First-principles data

| formula | system | functional | remark | defect formation energy, q = 0 [eV] |
|---|---|---|---|---|
| substitutional nitrogen impurity (N_O) in an amorphous oxide of In and Ga in the atomic ratio 2:1 | O site with Ga–O = 1.90 Å and In–O = 2.14, 2.20, 2.43 Å before defect formation, E_F = E_CBM, chemical potentials from ½N2 and ½O2 | HSE | a learned potential made the glass; not checked against measurements, and a related check on crystals missed; a single hole may be bound too weakly; one site in one model | 4.94 |